Computed values

crystal & symmetry & system & method & remark & result & experiment \\
\hline
Ta2PtAl3 & P63/mmc & (10-10) surface, 4.5 Å film & r2SCAN meta-GGA & - & mean nearest-neighbour distance 2.565 Å; film thickness measured between the outermost atomic centers 3.216 Å; minimum atomic pair distance r_min 2.474 Å & - \\
Au₂Cu₄Sn₅Bi & P3m1 & neutral Cu-site vacancy (next to 3 Bi, 2 Cu and 3 Sn), relative to the pure elements, supercell of 36 atoms & HSE06 hybrid DFT & doubtful: it includes the strain energy of another functional's geometry & formation enthalpy 0.3 eV & - \\
YAgSe₂(001) surface & P2₁2₁2₁ & 13.6-Å-thick slab & r2SCAN+rVV10+SOC & - & calculated VBM–CBM gap 1.7 eV & - \\
Ga₅P₂AsSb₂ & C2 & Ge incorporated on the P sublattice (site 1 of 2), 1 in every 6 substituted & SG4 & - & calculated occupied-unoccupied gap 0.000 eV & - \\
Mg₂Cd₄S₂TeSe₃ & C2 & - & PET-OMat-S (machine-learned potential) & - & V/N 23 Å^3/atom & - \\
Ta₂MoSe₄Te₂ & P3m1 & Sb incorporated on the Te sublattice (site 2 of 2), 1 in every 8 substituted & optB88-vdW & doubtful: the cells may differ in a second way, such as a distortion that only some of them made, so their differences needn't come from the stated change & electronic density of states near the Fermi level (within about 0.4 eV) 0.597 states/eV per atom & - \\
Cu₂InAlSe₄(100) surface & I4̄2m & 11.3-Å-thick slab & r2SCAN meta-GGA & - & calculated VBM–CBM gap 0.6 eV & - \\
Ag₄CuIn(110) surface & P4/mmm & 8.4-Å-thick slab & optPBE-vdW & - & calculated VBM–CBM gap 0.0 eV & - \\
ordered AgCl₀.₅Br₀.₅(110) surface & I4̄2d & 4.2-Å-thick slab & GGA-PBEsol & - & valence band maximum below the vacuum level 6.0 eV & - \\
Zr₄AlN₃ & P6₃/mmc & S incorporated on the N sublattice (site 1 of 2), 1 in every 18 substituted & GGA-PBEsol & - & energy of substitution 2.1 eV & - \\
Y₄Ga₂N & - & slab model of the (001) surface, film thickness ~15 Å, plane indexed on the ordered lattice, Sc replacing the outermost Y atoms & r2SCAN meta-GGA & - & electronic density of states near the Fermi level (within about 0.2 eV) 0.553 states/eV per atom & - \\
Ba₃LaAg₄(110) surface & P4/mmm & 8.3-Å-thick slab & optB88-vdW & doubtful: it includes the strain energy of another functional's geometry & γ_surf 0.8 J/m^2 & - \\
Ti4AuC2As & P-6m2 & - & HSE06 hybrid DFT & - & calculated VBM–CBM gap 0.0 eV & - \\
AgCu2 & I4/mmm & (101) surface, 10.6 Å film & rev-vdW-DF2 & - & electronic density of states near the Fermi level (within about 0.2 eV) 0.298 states/eV per atom & - \\
ordered Sn₀.₁Ge₀.₃Si₀.₆ & Imm2 & P incorporated on the Si sublattice (site 1 of 6), 1 in every 18 substituted & r2SCAN meta-GGA & - & unit-cell parameter a 3.953 Å; unit-cell parameter b 3.963 Å; c 28.06 Å; doped-site bond distance d_avg, averaged over the 4 nearest neighbours 2.370 Å; volume change per atom -0.709 % & - \\
Hf₂ZrC₂N(112̄0) surface & P3m1 & 9.8-Å-thick slab & rVV10 & doubtful: it includes the strain energy of another functional's geometry & γ_surf 3.5 J/m^2 & - \\
Cu2ZnSnS4 & I-4 & Mo substituting for Zn, 1 in 4 & r2SCAN meta-GGA & - & unit-cell parameter a 5.412 Å; c 10.91 Å; doped-site bond distance d_avg, averaged over the 4 nearest neighbours 2.307 Å; volume change per atom 0.696 % & - \\
Ba₂ZnIn & I4/mmm & - & MACE-MPA-0 (machine-learned potential) & - & bulk modulus B 26 GPa & - \\
BaRhIrSn₂ & I4̄m2 & - & HSE06 hybrid DFT & doubtful: it includes the strain energy of another functional's geometry & formation energy -0.6 eV atom⁻¹ & - \\
Ti3MoRh2 & P4/mmm & (110) surface, 4.4 Å film & HSE06 hybrid DFT & - & work function φ 4.3 eV & - \\
Ca₂PdCuAl₄(010) surface & Amm2 & 10.4-Å-thick slab & HISS & doubtful: it includes the strain energy of another functional's geometry & γ_surf 1.3 J/m^2 & - \\
Mg4PdZn2 & R-3m & - & HISS & - & electronic density of states near the Fermi level (within about 0.2 eV) 0.262 states/eV per atom & - \\
3R-WSe2 & R3m & - & rev-vdW-DF2 & - & polycrystalline shear modulus in the Voigt-Reuss-Hill approximation 35.70 GPa; Young's modulus E in the Hill approximation 86.56 GPa; elastic constant C11 191.6 GPa; elastic constant C12 38.83 GPa; elastic constant C13 14.28 GPa; elastic constant C33 44.93 GPa & WSe2 (P63/mmc): Young's modulus 258.6 GPa (monolayer) \\
SnSi₅CGe₅ & Pmm2 & neutral Sn-site vacancy, 48-atom host supercell & GFN1-xTB (tight binding) & - & electronic density of states near the Fermi level (within about 0.4 eV) 0.216 states/eV per atom & - \\